First-principles data

A Si atom (bonded to 4 O at 1.61 to 1.63 Å; 1.1 Å into the amorphous SiO2 from the interface) in a stack of SiO2 on Si(001) under 1.5% biaxial tension was studied in PBEsol ΔSCF on HSE06 geometries (remark: atoms' shifts narrowly missed their lab check; one small model of the interface; the frozen core made Si's shifts 12% too large in test molecules; includes this model's interface dipole), where its core-level Si 2p binding-energy shift (relative to the mean line inside the Si) equals 3.46 eV, its initial-state part of the Si 2p shift (relative to the mean line inside the Si) equals 1.60 eV and its final-state (screening) part of the Si 2p shift (relative to the mean line inside the Si) equals 1.86 eV.